Computed values

BEEF-vdW run on TaCl3 (C2/m) finished: spin magnetic moment μS on the tantalum atom = 0.00 μB
HSEsol run on Fe2Ta (P63/mmc) finished: spin magnetic moment μS on the tantalum atom = 0.48 μB, spin magnetic moment μS on the iron atom = 2.96 μB